Calculated properties

Sr₃Hf₃HO₈ (I4/mcm, No. 140), intermediate pair by DFT-PBEsol (remark: doubtful) -> net spin magnetic moment per cell 0.233 Bohr magnetons, max. atomic spin moment m_s 0.013 Bohr magnetons